DFT results

crystal & symmetry & system & theory & average distance from Nb to its 6 nearest neighbors [Å] \\
\hline
Sc$_2$TaNbO$_8$ & Pmma & 2:2 superlattice & PBE & 2.009 \\